{"formula": "BaPtGa3", "sg": "I4mm", "case": "(100) surface, 13.4 Å film", "xc": "r²SCAN+D3(BJ)+SOC", "remark": "doubtful: it includes the strain energy of another functional's geometry", "γ_surf [J/m2]": 1.08}
{"formula": "GaNiPtSc", "sg": "P6₃mc", "case": "(101̄0) slab, 14.4 Å thick film", "xc": "SOGGA", "remark": "doubtful: it includes the strain energy of another functional's geometry", "γ_surf [J/m2]": 2.18}
{"formula": "CsK2At3", "sg": "P-3m1", "case": "(10-10) surface, 18.1 Å film", "xc": "PET-MAD-S 1.6+D3(BJ) (machine-learned potential)", "γ_surf [J/m2]": 0.28}
{"formula": "BaTeSe₂", "sg": "C2/c", "case": "(001) slab, 10.8 Å thick film", "xc": "HSE06", "remark": "doubtful: it includes the strain energy of another functional's geometry", "γ_surf [J/m2]": 0.14}
{"formula": "SnMgK₂Te₄", "sg": "I4̄2m", "case": "(100) slab, 4.3 Å thick film", "xc": "SOGGA", "γ_surf [J/m2]": 0.22}
{"formula": "BiSnAg", "sg": "I4mm", "case": "(100) slab, 8.4 Å thick film", "xc": "PET-OMat-S (machine-learned potential)", "γ_surf [J/m2]": 0.39}
{"formula": "CrB-type ZrSi", "case": "(100) slab, 9.3 Å thick film", "xc": "AM05", "remark": "doubtful: it includes the strain energy of another functional's geometry", "γ_surf [J/m2]": 2.62}
{"formula": "AlAgYLa", "sg": "F4̄3m", "case": "(110) slab, 10.4 Å thick film", "xc": "LDA", "remark": "doubtful: it includes the strain energy of another functional's geometry", "γ_surf [J/m2]": 1.03}
{"formula": "In2AlAs2Sb", "sg": "I-4m2", "case": "(100) surface, 10.8 Å film", "xc": "PBEsol", "γ_surf [J/m2]": 0.55}
{"formula": "BiHgBaRb", "sg": "F4̄3m", "case": "(110) slab, 5.9 Å thick film", "xc": "MS-PBEl", "remark": "doubtful: it includes the strain energy of another functional's geometry", "γ_surf [J/m2]": 0.16}
{"formula": "ordered In₀.₇₅Al₀.₂₅As", "sg": "P3m1", "case": "(112̄0) slab, 10.5 Å thick film", "xc": "PBEsol", "γ_surf [J/m2]": 0.50}
{"formula": "Pb₅SSe₂Te₂", "sg": "Immm", "case": "(100) slab, 8.8 Å thick film", "xc": "r2SCAN", "γ_surf [J/m2]": 0.24}
{"formula": "HfTiCN", "sg": "P4/mmm", "case": "(110) slab, 4.4 Å thick film", "xc": "r2SCAN", "γ_surf [J/m2]": 1.77}
{"formula": "RhNi3Si2", "sg": "Pmc21", "case": "(010) surface, 13.8 Å film", "xc": "HSE06", "remark": "doubtful: it includes the strain energy of another functional's geometry", "γ_surf [J/m2]": 2.29}
{"formula": "Ir₅Fe", "sg": "Cm", "case": "(010) slab, 6.8 Å thick film", "xc": "r2SCAN", "γ_surf [J/m2]": 2.97}
{"formula": "Cu₂Mg₂Ca", "sg": "I4/mmm", "case": "(100) slab, 6.2 Å thick film", "xc": "r2SCAN", "γ_surf [J/m2]": 0.88}
{"formula": "Bi₇La₃", "sg": "Cmmm", "case": "(010) slab, 13.1 Å thick film", "xc": "r²SCAN+SOC", "remark": "doubtful: it includes the strain energy of another functional's geometry", "γ_surf [J/m2]": 0.47}
{"formula": "NiRh₅Ir₄", "sg": "P4/mmm", "case": "(110) slab, 7.6 Å thick film", "xc": "MACE-MPA-0 (machine-learned potential)", "γ_surf [J/m2]": 2.50}
{"formula": "ZnSe", "sg": "R3m", "case": "(11-20) surface, 4.0 Å film", "xc": "PET-OMat-S+D3(BJ) (machine-learned potential)", "γ_surf [J/m2]": 0.45, "lab value": "ZnSe (F-43m): surface energy 0.6 J/m² ((110) face, fracture energy, fracture experiments)"}
{"formula": "Be₂MgTe₃", "sg": "Cc", "case": "(010) slab, 12.6 Å thick film", "xc": "r²SCAN+D3(BJ)", "γ_surf [J/m2]": 0.54}
{"formula": "La2InGa", "sg": "Fm-3m", "case": "(110) surface, 16.2 Å film", "xc": "HSE12", "remark": "doubtful: it includes the strain energy of another functional's geometry", "γ_surf [J/m2]": 0.89}
{"formula": "Bi₂Mn₂Ba", "sg": "I4/mmm", "case": "(101) slab, 4.3 Å thick film", "xc": "HSE06", "remark": "not the ground state; doubtful: it includes the strain energy of another functional's geometry", "γ_surf [J/m2]": 0.53}
{"formula": "GaSr₂SbP", "sg": "P2₁/m", "case": "(010) slab, 6.6 Å thick film", "xc": "PBEsol", "γ_surf [J/m2]": 0.63}
{"formula": "SrGeOSe2", "sg": "P212121", "case": "(100) surface, 4.6 Å film", "xc": "HISS", "remark": "doubtful: it includes the strain energy of another functional's geometry", "γ_surf [J/m2]": 0.35}